DFT results

an O vacancy holding one H in amorphous Ga-Zn oxide (Ga:Zn = 5:1), mean over 17 sites with 3 Ga around the site by HSE (remark: a learned potential made the glass; not checked against measurements; the RPA puts such levels lower in energy; at some sites another trap is over 1 eV lower) → trap depth E$_{c}$ − E$_{t}$ (+1/-1) -0.05 eV, E$_{C}$ − ε(+1/-1) after any downhill hop in each charge state -0.16 eV
interstitial oxygen in amorphous gallium zinc oxide (Ga:Zn = 2:1), averaged across sites by HSE06 (relaxed in HSE06) (remark: a learned potential made the glass; not checked against measurements, and a related check on crystals missed) → trap depth E$_{c}$ − E$_{t}$ (0/-1) 1.28 eV, trap depth E$_{c}$ − E$_{t}$ (-1/-2) 2.00 eV, trap level E$_{t}$ − E$_{v}$ (0/-2) 1.46 eV, trap level E$_{t}$ − E$_{v}$ (0/-1) 1.82 eV, trap level E$_{t}$ − E$_{v}$ (-1/-2) 1.11 eV
fluorine incorporated in place of oxygen in an amorphous oxide of In, Ga and Zn in the atomic ratio 1:4:1, in place of an O atom that had two Ga neighbors at 1.81 and 1.91 Å and one In neighbor at 2.12 Å by DD-PBE0 (remark: a learned potential made the glass; not checked against measurements; one site in one model; one of its charges may have a lower form) → trap depth E$_{c}$ − E$_{t}$ (+1/-1) -0.46 eV
interstitial oxygen in amorphous indium gallium zinc oxide (In:Ga:Zn = 3:2:1), site hosting a peroxide (O–O) dimer at q = 0, O neighbours In at 2.11, 2.34, 2.56 Å and O neighbours In at 2.17, 2.26, 2.31 Å by HSE (remark: a learned potential made the glass; not checked against measurements, and a related check on crystals missed; a single hole may be bound too weakly; one site in one model; a lower form exists; includes a lasting rearrangement of the glass) → trap depth E$_{c}$ − E$_{t}$ (-1/-2) 1.18 eV, trap level E$_{t}$ − E$_{v}$ (-1/-2) 1.32 eV
Si$_{2}$CN$_{4}$ (silicon carbodiimide nitride) (space group Aea2, orthorhombic), B in an interstitial position by DD-RSH-CAM (remark: a lower state may be missing; a charge may not be stable; this method missed its lab check) → trap depth E$_{c}$ − E$_{t}$ (+1/0) 3.20 eV, trap depth E$_{c}$ − E$_{t}$ (0/-1) 3.19 eV, trap depth E$_{c}$ − E$_{t}$ (-1/-2) 1.67 eV
interstitial hydrogen in amorphous indium silicon oxide (In:Si = 14:1), sample-averaged by r²SCAN (remark: a learned potential made the glass; not checked against measurements; the RPA puts such levels lower in energy; some of its traps are shallow in r2SCAN, and may ionise in a larger cell) → +1/-1 transition level depth below the conduction band edge, from the global-minimum site of each charge state -1.11 eV
nitrogen incorporated in place of oxygen in an amorphous oxide of In, Ga and Zn in the atomic ratio 2:3:1, in place of an O atom that had two Ga neighbors at 1.81 and 1.87 Å and one In neighbor at 2.25 Å by DD-PBE0 (remark: a learned potential made the glass; not checked against measurements, and a related check on crystals missed; a single hole may be bound too weakly; one site in one model) → trap depth E$_{c}$ − E$_{t}$ (+1/0) 1.13 eV, trap level E$_{t}$ − E$_{v}$ (+1/0) 2.48 eV
interstitial oxygen in amorphous indium zinc oxide (In:Zn = 1:1), site hosting a peroxo group at defect charge 0, one O having Zn neighbors at 1.96 and 2.09 Å, its partner Zn at 2.06 Å and In at 2.13 Å by HISS (remark: a learned potential made the glass; not checked against measurements, and a related check on crystals missed; a single hole may be bound too weakly; one site in one model) → trap depth E$_{c}$ − E$_{t}$ (0/-1) 0.14 eV, trap depth E$_{c}$ − E$_{t}$ (-1/-2) 1.74 eV, trap level E$_{t}$ − E$_{v}$ (0/-1) 2.61 eV, trap level E$_{t}$ − E$_{v}$ (-1/-2) 1.01 eV
nitrogen incorporated in place of oxygen in an amorphous oxide of In, Ga and Zn in the atomic ratio 2:2:1, in place of an O atom that had two Ga neighbors at 1.85 and 1.86 Å and one In neighbor at 2.25 Å by DD-PBE0 (remark: a learned potential made the glass; not checked against measurements, and a related check on crystals missed; a single hole may be bound too weakly; one site in one model) → trap depth E$_{c}$ − E$_{t}$ (+1/0) 1.07 eV, trap level E$_{t}$ − E$_{v}$ (+1/0) 2.35 eV
Cl_O in low-density a-InGaZnO$_{4}$ (4.75 g/cm³), oxygen site, original nearest neighbors: Zn 2.06 Å, In 2.07 Å, In 2.09 Å by HSE (remark: a learned potential made the glass; not checked against measurements; one site in one model; one of its charges may have a lower form; the ion has left its site, so it's more like an interstitial near a neutral vacancy; includes a lasting rearrangement of the glass) → trap depth E$_{c}$ − E$_{t}$ (+1/-1) 0.08 eV
alpha-germanium selenide, substitutional Ru impurity at the Ge site by HSE (remark: less sure for a partly filled d or f shell; a charge may not be stable) → trap depth E$_{c}$ − E$_{t}$ (-1/-2) 0.22 eV
interstitial hydrogen in amorphous indium tungsten oxide (In:W = 5:1), simulation cell of 165 atoms, sample ID 3 by r²SCAN (remark: a learned potential made the glass; not checked against measurements; the RPA puts such levels lower in energy) → E$_{CBM}$ − ε(+1/-1) for the lowest-energy site at each q (hydride only at q = -1) -0.73 eV, +1/-1 transition level depth below the conduction band edge, from the global-minimum site of each charge state -0.25 eV
missing oxygen atom in amorphous In-Zn oxide with an In-to-Zn atomic ratio of 5:1, simulation cell of 174 atoms, sample ID 2 by HISS (remark: a learned potential made the glass; not checked against measurements) → +2/0 transition level depth below the conduction band edge, from the global-minimum site of each charge state -0.17 eV